DFT results

Calculations on the (100) surface of CaZn2Sn2 [I4/mmm] (9.0 Å film) with r²SCAN yield a mean NN distance of 2.735 Å, a film thickness (nucleus to nucleus) of 6.956 Å and a smallest interatomic separation of 2.403 Å.
Calculations on O1-NiO2 [P-3m1] with evGW0@r²SCAN yield a calculated largest eigenvalue gap in the neighborhood of the Fermi level of 2.410 eV and a calculated gap between the highest occupied and lowest unoccupied levels of 2.410 eV.
Calculations on Cd substituting for Zn (site 1 of 3) in YbZn11 [I41/amd] (1 in 22) with r²SCAN yield a substitution energy E_sub of 0.12 eV.
Calculations on the Cl_{P} defect in Ga1 P1 Sr1 [Pnma] (1 in 8) with r²SCAN yield an a-axis length of 7.282 Å, a lattice parameter b of 4.535 Å, a c-axis length of 8.931 Å and a change in average atomic volume of 0.840 %.
With TPSS, we obtain for Co4 Fe2 Ni1 Ru3 [Pm] a D(E) averaged from about 0.4 eV below to about 0.4 eV above E_F of 1.230 states/eV per atom, a degree of spin polarisation around E_F of -5.76 % and a maximum local spin moment of 2.538 Bohr magnetons.
With GGA-PBEsol, we obtain for the Pb_{Co} defect in L10 CoPt [P4/mmm] (1 in 16) (remark: doubtful) a total spin magnetic moment of the cell of 33.44 Bohr magnetons.
With GGA-PBEsol, we obtain for Mn2 O6 Y1 [P-31m] a D(E) averaged from about 0.4 eV below to about 0.4 eV above E_F of 0.417 states/eV per atom, a degree of spin polarisation around E_F of 99.93 % and a maximum local spin moment of 2.192 Bohr magnetons.
Calculations on Pt2 Si3 Y3 [Cmcm] with r²SCAN yield an a-axis length of 4.267 Å, a lattice parameter b of 10.34 Å, a c-axis length of 14.21 Å, a density ρ of 7.857 g/cc, a mean NN distance of 2.667 Å and a smallest interatomic separation of 2.472 Å.
With PET-OMat-S (machine-learned potential), we obtain for the (10-10) face of Cu1 Mg1 Sb1 [P63mc] (11.2 Å film) a surface energy per unit area of 0.79 J/m^2.
Calculations on the (110) face of Bi2 Hg1 Sn1 [Fm-3m] (5.4 Å film) with WC (remark: doubtful: it includes the strain energy of another functional's geometry) yield a surface energy per unit area of 0.36 J/m^2.
Calculations on the neutral V_{Cl} defect (2-fold site) in Ag1 Cl7 Cs2 [C2/m] (30-atom cell, from the pure elements) with r²SCAN yield a formation energy E_f of 0.78 eV.
With LDA, we obtain for the Ga_{Pb} defect (site 2 of 3) in Hg1 Pb3 Sn2 Te6 [Pm] (1 in 6) a D(E) averaged from about 0.4 eV below to about 0.4 eV above E_F of 0.332 states/eV per atom.
With rSCAN, we obtain for Ag3 Cl4 Li1 [I-42m] a calculated VBM–CBM gap of 2.29 eV.
With r²SCAN, we obtain for a neutral Sn-on-Mg antisite in Mg2RuSn [P63/mmc] (32-atom cell) a mean outward NN displacement Δr around the defect of 0.013 Å and a largest host-atom relaxation distance of 0.127 Å.
With r²SCAN, we obtain for the (101) surface of CaLaCo4Ge4 [P4/mmm] (11.1 Å film) a vacuum work function of 4.40 eV.
With r²SCAN+D3(BJ)-ATM, we obtain for the (11-20) surface of KLuO2 [P63/mmc] (5.0 Å film) an ionization potential of 3.16 eV.
With GGA-PBEsol, we obtain for the neutral Pt_{Ag} defect (next to 6 Ag and 6 Pt) in Ag5 Pt4 [I4/mmm] (27-atom cell) a D(E) averaged from about 0.4 eV below to about 0.4 eV above E_F of 0.773 states/eV per atom.
Calculations on Na3 Nb1 S2 Se2 [Fmm2] with GGA-PBEsol yield a calculated largest eigenvalue gap in the neighborhood of the Fermi level of 1.429 eV and a calculated gap between the highest occupied and lowest unoccupied levels of 1.429 eV.
With GGA-PBEsol, we obtain for the (100) surface of MgSnFeF6 [C2] (10.5 Å film) a magnetic moment of 0.44 μB/atom.
Calculations on a neutral vanadium-on-iron antisite defect in wolframite-type FeVO4 [P2/c] (24-atom cell, from the pure elements) with r²SCAN+rVV10 (remark: not the ground state; doubtful: it includes the strain energy of another functional's geometry) yield a formation energy E_f of -2.75 eV.
With r²SCAN+D3(BJ), we obtain for a neutral S vacancy (6-fold site) in BaLaAgS3 [P21/m] (24-atom cell, from the pure elements) a formation energy E_f of 3.92 eV.
Calculations on chalcopyrite MgGeAs2 with DD-r²SCANH yield a calculated largest eigenvalue gap in the neighborhood of the Fermi level of 1.540 eV and a calculated gap between the highest occupied and lowest unoccupied levels of 1.540 eV.
Calculations on the neutral Li_{i} defect in Ba1 Mn1 O8 S2 [P321] (36-atom cell, from the pure elements) with BEEF-vdW (remark: doubtful: it includes the strain energy of another functional's geometry) yield a formation energy E_f of 0.20 eV.
With MS-B86bl, we obtain for the (100) surface of CoPtCu2 [I4/mmm] (7.3 Å film) (remark: doubtful: it includes the strain energy of another functional's geometry) a surface energy per unit area of 1.74 J/m^2.